Simulation summary

| Compound | Case | Method | Remark | Result |
|---|---|---|---|---|
| amorphous HfO2 with 6.7 OH/nm² | reaction [C4H10O3Si]H* + HfCl4 → [C4H10O3Si]HfCl3* + HCl at a full inhibitor layer of butyltrihydroxysilane (bound by Si(nBu)(OH)3 + OH* → SiC4H11O3* + H2O; 4.2 per nm²), less one molecule per cell,, surface cell area 1.19 nm², p = 10 Pa | transition-state theory on optB88-vdW//r²SCAN+rVV10 | not checked against measurements; an unconfirmed saddle; one patch of a glass that a learned potential made; the reference layer relaxed to a lower form; with estimated vibrations | log10 of the net rate per site in s⁻¹, ignoring competing reactions (150 °C) -1.0; log10 of the net rate per site in s⁻¹, ignoring competing reactions (250 °C) 1.7; log10 of the net rate per site in s⁻¹, ignoring competing reactions (350 °C) 3.2 |
| clean (110) facet of W | tetrakis(dimethylamido)hafnium adsorbed on a full inhibitor layer of diethyl disulfide (bound by Et2S2 → 2 C2H5S*; 2.7 per nm²), less one molecule per cell,, in-plane cell area 1.48 nm² | rev-vdW-DF2//r²SCAN+rVV10 | not checked against measurements | molecular adsorption energy (negative if bound) -0.79 eV |
| clean (0001) facet of Co | reaction Mo(cht)(CO)3 → Mo(cht)(CO)2* + CO* (Mo(cht)(CO)3 = tricarbonyl(cycloheptatriene)molybdenum), in-plane cell area 0.84 nm² | r²SCAN+rVV10 | - | Mo-C distance at the transition state (a bond that the reaction breaks) 2.63 Å; lower bound on the transition state's imaginary frequency 127 cm-1; zero-point correction to the transition-state energy (relative to the separated reactants) -0.07 eV |
| clean (111) facet of Ir | reaction MoO2Cl2 → MoO2Cl* + Cl* at a full inhibitor layer of aniline (bound by aniline → aniline*; 1.3 per nm²), less one molecule per cell,, in-plane cell area 1.59 nm² | optB88-vdW//r²SCAN+rVV10 | not checked against measurements | reaction energy (from the separated reactants to the adsorbed products) -2.25 eV |